Calculated properties

At the r2SCAN level, TiAl3-type InPd<sub>3</sub> (space group I4/mmm) ((001)-plane biaxial strain: -3%) shows a DOS near E<sub>F</sub> (about ±0.2 eV) of 0.486 states/eV per atom, a mean Fermi velocity ⟨v<sub>F</sub>⟩ of 5.922 10⁵ m/s, an elastic strain energy of 11.82 meV per atom and an average of the two in-plane principal stresses (tension taken as positive) of -3.889 GPa.

At the r2SCAN level, MoRu<sub>2</sub>Ti (space group P4/mmm) ((100)-plane biaxial strain: +0.8%) (remark: doubtful: the average over energy may be far from the value at the Fermi level itself, and can even change the other way) shows a DOS near E<sub>F</sub> (about ±0.2 eV) of 0.712 states/eV per atom.

According to LDA (VWN), Al<sub>2</sub>Ir<sub>3</sub>Ta (space group P4/mmm) (pressurized to 5 GPa) has a DOS near E<sub>F</sub> (about ±0.2 eV) of 0.263 states/eV per atom.

At the r2SCAN level, ordered LaIr<sub>2</sub>Ge<sub>0.5</sub>Si<sub>1.5</sub> (space group P-4m2) ((001)-plane biaxial strain: -1.2%) (remark: doubtful) shows a DOS near E<sub>F</sub> (about ±0.2 eV) of 0.537 states/eV per atom.

According to PBEsol, Co<sub>3</sub>Ru<sub>3</sub>TiW (space group P-4m2) (under biaxial strain of +2% in the (100) plane, other dimensions fixed) has a DOS near E<sub>F</sub> (about ±0.2 eV) of 1.150 states/eV per atom, an elastic strain energy of 17.98 meV per atom and an average of the two in-plane principal stresses (tension taken as positive) of 11.23 GPa.

According to PBEsol, PdSi<sub>2</sub>Zr<sub>2</sub> (space group P4/mbm) has a DOS near E<sub>F</sub> (about ±0.2 eV) of 0.419 states/eV per atom.

At the HSE06 level, CoPd<sub>3</sub> (space group P4/nmm) shows a DOS near E<sub>F</sub> (about ±0.2 eV) of 0.624 states/eV per atom and an electron spin polarization in an energy window around E<sub>F</sub> of -67.02 %.

At the HSE06 level, AlMoNiTa (space group F-43m) (-0.75% [001] uniaxial strain) shows a DOS near E<sub>F</sub> (about ±0.2 eV) of 0.053 states/eV per atom.